First-principles data

According to r2SCAN meta-GGA, ZrW2 [P6_3/mmc, no. 194] has a K_0 of 221 GPa.

At the PET-OMat-S+D3(BJ) (machine-learned potential) level, Rb2SeCl4Br2 [I4/mmm, no. 139] shows a K_0 of 14 GPa.

According to PET-OMat-S (machine-learned potential), Pd3Co2 [Cmmm, no. 65] has a K_0 of 164 GPa.

At the PET-OMAD-S (machine-learned potential) level, Au7Ge [Fm-3m] shows a K_0 of 148 GPa.

At the PET-OMat-S (machine-learned potential) level, In2Al6As7Bi [P3m1] shows a K_0 of 57 GPa.

At the HSE06 hybrid DFT level, BiGaSeO6 [P312] (on the lattice of BiGaTeO6) shows a K_0 of 117 GPa.

At the MACE-MPA-0 (machine-learned potential) level, Mg2AuAlTe4 [I-42m, no. 121] shows a K_0 of 41 GPa.

According to MACE-MPA-0 (machine-learned potential), Na2AlFeO4 [P2/m] has a K_0 of 118 GPa.